compound & case & functional & remark & harmonic wavenumber [cm-1] & harmonic wavenumber with D in place of H [cm-1] \\
\hline
amorphous SiO2 with 4.1 OH per nm² & band of the O-H stretch of hydrogen-bonded OH bonded to Si (mixed with the O-H stretch of weakly hydrogen-bonded OH bonded to Si; the higher in wavenumber of 2 such; one mode per cell) at the reacting site before the step O-H* + O-Si(nPr)Cl2* → (O)2Si(nPr)Cl* + HCl (earlier: Si(nPr)Cl3 binds at O-H and loses Cl as HCl), 1.5 nm² cell & r2SCAN+rVV10 & such values missed their lab check in r2SCAN+rVV10; one small patch, and a learned potential made the glass & 3732 & 2717 \\